Simulation summary

Formula & Case & Method & Effective coordination number of gallium & d$_{mean}$(Ga), bond length [Å] & Effective coordination number of germanium & d$_{mean}$(Ge), bond length [Å] & Effective coordination number of beryllium & d$_{mean}$(Be), bond length [Å] \\
\hline
Be-Ge codoped zincblende GaN with 16.7% and 16.7% of the cations replaced, respectively & fully relaxed, single Ga$_{32}$Be$_8$Ge$_8$N$_{48}$ SQS & r2SCAN+rVV10 & 4.0 & 1.936 & 4.0 & 1.870 & 3.9 & 1.798 \\